DFT results

When TaAl2 in I4_1/amd is calculated with r2SCAN, the net spin moment is 0.00 μB/atom.
When FeCo4 in I4/m is calculated with r2SCAN, the theoretical density is 8.70 g/cm3, the energy above the convex hull of competing phases is 7 meV per atom, the cohesive energy per atom is 4.80 eV per atom and the DOS at E_F is 0.73 per eV per atom.